DFT results

We ran r2SCAN-L on Fe<sub>4</sub>CoGa<sub>2</sub> in #166 and found that its electronic DOS in a window of about ±0.2 eV centered on the Fermi energy is 0.668 states/eV per atom, its spin polarization near E<sub>F</sub> is -25.14 % and its largest local magnetic moment (spin contribution) is 2.311 μ_B.
We ran HSE on Cu<sub>3</sub>Rh<sub>2</sub>PtNi<sub>2</sub> in #8 and found that its electronic DOS in a window of about ±0.2 eV centered on the Fermi energy is 0.341 states/eV per atom, its spin polarization near E<sub>F</sub> is -34.24 % and its largest local magnetic moment (spin contribution) is 1.222 μ_B.
When Sr<sub>2</sub>Pd<sub>3</sub>CuBi<sub>4</sub> in #115 (uniaxial strain ε = -1.6% along [100]) is calculated with TM, the electronic DOS in a window of about ±0.2 eV centered on the Fermi energy is 0.460 states/eV per atom.
When Ti<sub>2</sub>VMo<sub>2</sub> in #166 (at p = 4 GPa) is calculated with r²SCAN, the electronic DOS in a window of about ±0.2 eV centered on the Fermi energy is 1.212 states/eV per atom.